Compound  Case  Functional  Remark  Result
dried a-SiO2 slab with a free OH coverage of 1.4 nm⁻² and strained Si exposed at the surface  C atom (in C5H13AlO; bonded to 3 H and Al; one of 2 alike) of reacted AlMe2(OiPr) (inserted into a surface Si-O bond), adsorbed at an areal density of 0.69/nm²  r2SCAN ΔSCF on r2SCAN+rVV10 geometries  not checked against measurements; one small patch, and a learned potential made the glass; the surface is metastable, as it has a lower form; other products may be lower  chemical shift of the carbon 1s binding energy relative to carbon bound to 3 H and Al in dimethylaluminium isopropoxide vapour -0.63 eV; initial-state part of the C 1s shift (relative to C bonded to 3 H and Al in gaseous AlMe2(OiPr)) 0.13 eV; final-state (screening) part of the C 1s shift (relative to C bonded to 3 H and Al in gaseous AlMe2(OiPr)) -0.76 eV
fluorinated monoclinic HfO2(-111), with 18.3 F per nm²  C atom (bonded to 3 H and N; one of 8 alike) of intact adsorbed Hf(NMe2)4, coverage 0.76 per nm²  r2SCAN ΔSCF on r2SCAN+rVV10 geometries  not checked against measurements; the surface is metastable, as it has a lower form; a bond of the surface opens  C 1s XPS chemical shift vs. C bonded to 3 H and one N in gaseous tetrakis(dimethylamido)hafnium 1.45 eV; C 1s core-level shift in the initial-state approximation, referenced to C bonded to 3 H and N in gas-phase Hf[N(CH3)2]4 2.40 eV; C 1s BE shift, final-state part (ref. C bonded to 3 H and N in TDMAH gas) -0.95 eV
CoSi2(111) (bare, Si-Co-Si termination)  C atom (bonded to 2 C and N) of intact adsorbed aniline, adsorbed at an areal density of 0.91/nm²  RPBE ΔSCF on r2SCAN+rVV10 geometries  not checked against measurements  core-level C 1s binding-energy shift (relative to C bonded to N and 2 C in gaseous aniline, after adding the adsorbate-free surface's work function) -0.44 eV
pristine (0001) facet of α-phase Al2O3  C atom (in C4H12NSi; bonded to 3 H and Si; C-Si 1.84 Å) of the adsorbed product of the step SiMe2(NMe2)2 → SiMe2(NMe2)* + NMe2*, adsorbed at an areal density of 0.73/nm²  PBEsol ΔSCF on r2SCAN+rVV10 geometries  not checked against measurements; the product may have lower forms  C 1s CLS (ref.: C bonded to 3 H and 1 Si in BDMADMS gas) -0.99 eV